Hf4B3C [#221]; MACE-MPA-0 (machine-learned potential); energy of mixing from HfC and HfB in the Fm-3m structure: 39.74 meV/atom